{"formula": "F-43m ZnSe host with chlorine incorporated at 1.56% of the selenium lattice positions (3.4×10²⁰ cm⁻³)", "case": "periodically repeated neutral dopants, lattice constants fixed at the undoped r2SCAN values", "xc": "r²SCAN", "remark": "not checked against measurements", "shift of the Fermi level relative to the conduction band edge due to spin-orbit coupling (rigid-band undoped host, same electron count) [eV]": 0.003}
{"formula": "MgZnO2 (Pmc21) with In on 6.25% of the Zn sites (1.3×10²¹ cm⁻³)", "case": "ordered alloy, periodic array of neutral dopants, at the undoped r2SCAN lattice", "xc": "r²SCAN", "remark": "not checked against measurements", "shift of the Fermi level relative to the conduction band edge due to spin-orbit coupling (rigid-band undoped host, same electron count) [eV]": 0.000}